SiH3SiH2 adsorbed on Rh(111) precovered with 1.3 hfac per nm², 1.57 nm² cell, hfac: hexafluoroacetylacetonate by rev-vdW-DF2 → shortest Si–Rh bond length between adsorbate and surface 2.28 angstrom, shortest H–Rh bond length between adsorbate and surface 1.62 angstrom, d_max(Si-H) within the adsorbate 1.88 angstrom, Si-Si bond length of the adsorbed species 2.35 angstrom